Computed values

crystal & method & interfacial energy γ [J m-2] \\
\hline
ScZn on 3C-SiC(110) & DFT-r2SCAN & 1.54 \\
PtIn2 on O-terminated diamond(001) & DFT-r2SCAN & -1.23 \\
Gd on Cd2SeTe(001) & DFT-r2SCAN & -3.03 \\
Au$_{2}$Bi/AlP(001) Schottky contact & DFT-r2SCAN & 0.56 \\
Ag/ZnSe(110) Schottky contact & DFT-r2SCAN & 0.81 \\
V$_{2}$Ga$_{5}$/4H-SiC(0001) Schottky contact & DFT-r2SCAN & 1.74 \\
MoRh$_{3}$/O-terminated diamond(111) Schottky contact & DFT-r2SCAN & -2.02 \\
TaSi$_{2}$/Si(100) Schottky contact, with segregated Ca & DFT-r2SCAN & 1.36 \\
YGe/GaSb(110) Schottky contact & DFT-r2SCAN & 0.29 \\
AuGa/4H-SiC(000-1) Schottky contact & DFT-r2SCAN & 1.57 \\
ZrZn$_{2}$/CdTe(001) Schottky contact & DFT-r2SCAN & 0.36 \\
YS on AlGaN2(0001) & DFT-r2SCAN & 0.45 \\
AuSn/SiGe(100) Schottky contact & DFT-r2SCAN & 0.81 \\
ScSn$_{2}$/GaAs(100) Schottky contact & DFT-r2SCAN & -0.08 \\
ReSi on ZnO(10-10) & DFT-r2SCAN & 1.94 \\
VPd$_{3}$/Ge(111) Schottky contact & DFT-r2SCAN & -0.27 \\
ZrSi/InGaP$_{2}$(001) Schottky contact & DFT-r2SCAN & 0.34 \\
Pd on Si(001) & DFT-r2SCAN & -3.88 \\
NiAs on CdS(0001) & DFT-r2SCAN & 0.76 \\
Be/AlAs(001) Schottky contact & DFT-r2SCAN & 1.67 \\
GdSi/BeTe(001) Schottky contact & DFT-r2SCAN & -0.03 \\
Nb$_{3}$Ga/SiGe(110) Schottky contact & DFT-r2SCAN & 0.30 \\
α-FeSi$_{2}$/CdSe(0001) Schottky contact & DFT-r2SCAN & 1.59 \\
V$_{3}$Pd/H-terminated diamond(110) Schottky contact & DFT-r2SCAN & 1.46 \\
Pt$_{2}$Si/Si(111) Schottky contact, with segregated In & DFT-r2SCAN & 0.55 \\
YPt$_{3}$/InGaAs$_{2}$(001) Schottky contact & DFT-r2SCAN & 0.32 \\
Rh$_{2}$P/ZnS(110) Schottky contact & DFT-r2SCAN & 1.28 \\
Mg/6H-SiC(0001) Schottky contact & DFT-r2SCAN & 1.11 \\
ZrAg/Ge(110) Schottky contact & DFT-r2SCAN & -0.99 \\
Lu/CdS(10-10) Schottky contact & DFT-r2SCAN & -3.61 \\
ZrNi$_{3}$/ZnO(0001) Schottky contact & DFT-r2SCAN & -1.49 \\
PdSn/BAs(001) Schottky contact & DFT-r2SCAN & 0.80 \\